Simulation summary

r²SCAN run on strontium hafnium nitride SrHfN2 [P4/nmm] finished: calculated electronic band gap = 1.98 eV
r²SCAN run on β-MgPd3 (111) finished: electron work function = 4.60 eV